Simulation summary

formula	system	functional	√⟨r²⟩ of the orbital emptied upon vertical ionization [angstrom]
gaseous Al(GeH3)Cl2	name: dichloro(germyl)aluminium	ωB97M-V//ωB97X-D3(BJ)	2.1
gaseous SiMe2(NC4H8)	name: dimethyl(pyrrolidino)silicon	ωB97M-V//ωB97X-D3(BJ)	1.9
gaseous InCl(OtBu)	name: (tert-butoxo)chloroindium	ωB97M-V//ωB97X-D3(BJ)	2.1
gaseous ZnCl2(PMe3)	name: dichloro(trimethylphosphine)zinc	ωB97M-V//ωB97X-D3(BJ)	2.4
gaseous La(vinyl)Cl2	name: dichloro(vinyl)lanthanum	ωB97M-V//ωB97X-D3(BJ)	1.6
gaseous InMe2(SiCl3)	name: dimethyl(trichlorosilyl)indium	ωB97M-V//ωB97X-D3(BJ)	2.4
gaseous SiMe2(NHtBu)	name: (tert-butylamido)dimethylsilicon	ωB97M-V//ωB97X-D3(BJ)	1.9
gaseous Hf(SiCl3)Cl3	name: trichloro(trichlorosilyl)hafnium	ωB97M-V//ωB97X-D3(BJ)	2.1
gaseous SiMe2(NH2)	name: amidodimethylsilicon	ωB97M-V//ωB97X-D3(BJ)	1.8
gaseous InMe(vinyl)	name: methyl(vinyl)indium	ωB97M-V//ωB97X-D3(BJ)	2.0
gaseous Sn(SiCl3)Cl3	name: trichloro(trichlorosilyl)tin	ωB97M-V//ωB97X-D3(BJ)	2.6